DFT results

| Compound | Symmetry | Method | Average volume per atom [A^3/atom] |
|---|---|---|---|
| LiAlS2 | R-3m | optB88-vdW | 16.0 |